First-principles data

Q: What does r2SCAN+rVV10 give for Ho6CoTe2 [P-62m, no. 189]?
A: The mass density is 9.47 g/cc.